[a thermal average over PBEsol's bands (fitted to HSE06's)] rutile GeO2 (space group P42/mnm), carriers: electrons: electrons' conductivity mass on HSE06's bands = 0.280 mₑ
[a thermal average over PBEsol's bands (fitted to HSE06's, with spin-orbit coupling)] tetragonal AgI, carriers: both: electrons' conductivity mass on HSE06's bands = 0.250 mₑ, holes' conductivity mass on HSE06's bands = 0.496 mₑ
[a thermal average over PBEsol's bands (fitted to HSE06's)] MgN2Sn (space group I-42d): electrons' conductivity mass on HSE06's bands = 0.200 mₑ
[a thermal average over PBEsol's bands (fitted to HSE06's)] C8GeSi7 (space group C2): electrons' conductivity mass on HSE06's bands = 0.298 mₑ, holes' conductivity mass on HSE06's bands = 0.653 mₑ
[a thermal average over PBEsol's bands (fitted to HSE06's)] delafossite CuGaO2 (space group R-3m), carriers: electrons: electrons' conductivity mass on HSE06's bands = 0.479 mₑ
[a thermal average over PBEsol's bands (fitted to HSE06's, with spin-orbit coupling)] Se2W (space group P63/mmc): electrons' conductivity mass on HSE06's bands = 0.414 mₑ
[a thermal average over PBEsol's bands (fitted to HSE06's, with spin-orbit coupling)] MgSb2Sn (space group I-42d), carriers: electrons: electrons' conductivity mass on HSE06's bands = 0.262 mₑ